Calculated properties

r2SCAN predicts that Pb4O9P2 in P21/c has an elastic stiffness constant C11 of 84.2 GPa, an elastic stiffness constant C12 of 18.1 GPa, an elastic stiffness constant C13 of 13.7 GPa, an elastic stiffness constant C22 of 80.4 GPa, an elastic stiffness constant C23 of 14.9 GPa and an elastic stiffness constant C33 of 50.2 GPa. r2SCAN+rVV10 shifted to the HSE06 gap predicts that C20H15BrO3S in P21 has a threshold energy for direct absorption of 1 per micrometer of 3.86 eV, a calculated excess of the optical onset over the energy gap of 0.01 eV, a threshold energy for direct absorption of 10 per micrometer of 3.93 eV, an optical absorption coefficient for vertical transitions at a wavelength of 589 nm of 0.00 per μm and a limiting efficiency of a 0.5-micrometre-thick solar cell based on the direct absorption spectrum of 0.1 %. r2SCAN gives Ni2Ge (dinickel germanide) in Pmmn a ħω_p of 4.23 eV, a v_F,rms of 4.83 ×10⁵ m/s, a product of resistivity and mean free path of 13.8 ×10⁻¹⁶ Ω m², a lowest Drude plasma frequency of 3.09 eV, a maximum plasma frequency of 4.93 eV and a ρ_0λ along the best axis of 11.1 ×10⁻¹⁶ Ω m². r2SCAN+U gives Ti8BaO16 in C2/c an elastic stiffness constant C46 of 0.8 GPa. r2SCAN predicts that RhSrAtO6 in P312 has a volume of 15 Å³/atom. r2SCAN predicts that Mg2RhBi in P4/mmm has an E_f of -0.3 eV/atom. r2SCAN predicts that Al4CoSc5 in P4/mmm has an E_f of -0.5 eV/atom. r2SCAN gives AuBi2GdO6 in P2/m a volume of 15 Å³/atom. r2SCAN+rVV10 predicts that KLiZn2Cl6 in C2/c has a K 3p orbital occupancy per atom of 6.0, a mean energy of the filled potassium 3p states measured from the valence band edge of -10.98 eV, a Zn 3d orbital occupancy per atom of 10, a mean energy of the filled zinc 3d states measured from the valence band edge of -4.91 eV, a Cl 3p orbital occupancy per atom of 5.7 and a mean energy of the filled chlorine 3p states measured from the valence band edge of -1.34 eV. r2SCAN shifted to the HSE06 gap gives witherite (barium carbonate) a refractive index n_a at 589 nm of 1.56, a b-axis refractive index at 589 nm of 1.71 and a refractive index n_c at 589 nm of 1.71. In experiments on it, the refractive index is 1.6 (pigment) and the refractive index is 1.62 (aragonite type, average over the principal directions). r2SCAN+SOC gives KAtBr2 in R-3m a VB spin splitting of 0.00 meV, a spin-splitting parameter α of the valence band of 0.00 eV Å, a conduction band spin-splitting energy of 0.00 meV and a SOC-induced spin-splitting parameter α (conduction band) of 0.00 eV Å. HSE06 gives Pr6MoO12 in R-3 (remark: 4f levels left out) a calculated min. direct gap of 3.56 eV. r2SCAN+rVV10 predicts that NpHgSrBr6 in P312 has an energy above the convex hull of 167 meV atom⁻¹, an E_coh of 3.45 eV/atom, a density of 4.70 g/cc and a formation energy with SOC of -1.602 eV/atom. r2SCAN predicts that Fe3AlC in R-3m (remark: With all its spins parallel, the crystal lies 82 meV per spin above this order in r2SCAN, which is far less than in the model. So its spins don't follow the model, and none of these values can be relied on) has an average iron spin moment with its induced spin polarisation included of 2.09 μB. HSE06 gives K2GeSi3O9 in P63/m a calculated min. direct gap of 6.64 eV and a calculated band gap with SOC of 6.30 eV. r2SCAN+SOC predicts that Pb2NaCsCl6 in R3 has an E_g (r2SCAN+SOC) of 2.30 eV. r2SCAN gives MoW2Ti3B4 in Amm2 a B 2p orbital occupancy per atom of 2.6 and a centre of gravity of the occupied B 2p states with respect to the Fermi energy of -3.91 eV. r2SCAN shifted to the HSE06 gap gives Rb3KTl2H6 in P-3m1 a real part of the refractive index at 589 nm with the electric field perpendicular to c of 2.21 and a refractive index n_c at 589 nm of 2.23. r2SCAN+rVV10 gives Cs10Te4Se in I4/m an avg. Bader charge (Cs) of 0.74 e, an avg. Bader charge (Te) of -1.47 e and an avg. Bader charge (Se) of -1.49 e. r2SCAN+U predicts that Mn5SO12H8 in P-1 has a magnetic moment of 0.0 μ_B/atom. HSE06 gives C7H4OCl2 in P21 a calculated min. direct gap of 3.62 eV and a calculated band gap with SOC of 3.58 eV. r2SCAN gives L21 InAu2Pr a G-modulus of 16.7 GPa, a Young's modulus E of 47.2 GPa, a Poisson's ratio of 0.41, a density of 11.9 g/cc, a bulk modulus of 90.2 GPa and a universal anisotropy of 0.00. r2SCAN+U gives MoCaNaF6 in P-31c a Mo–F nearest-neighbor distance of 2.07 Å, a Ca–F nearest-neighbor distance of 2.26 Å and a Na–F nearest-neighbor distance of 2.34 Å. r2SCAN gives AgPdSrBa in F-43m a Re(ε) at 633 nm of 1.1 and an ε_2 at 633 nm of 13.